Calculated properties

r2SCAN+rVV10 predicts that Sr2MgO2Cl2 (space group I4/mmm) has an E_f of -3.00 eV atom⁻¹. hybrid DFT (HSE06) gives wolframite-type gallium tantalate an E_f of -2.53 eV atom⁻¹. DFT (r2SCAN) gives Y2Ba3O6 (space group R-3c) an E_f of -3.26 eV atom⁻¹. DFT (r2SCAN) gives Ir3Ni3B5 (space group Cmcm) an E_f of -0.16 eV atom⁻¹. DFT (r2SCAN) gives KSi2P3 (space group C2/c) an E_f of -0.44 eV atom⁻¹. DFT (r2SCAN) gives Hf5As4 (space group I4/m) an E_f of -0.89 eV atom⁻¹. DFT (r2SCAN) predicts that MS2-LiB (space group P63/mmc) has an E_f of -0.20 eV atom⁻¹. DFT (r2SCAN) gives V6SiC4 (space group Cmcm) an E_f of -0.62 eV atom⁻¹.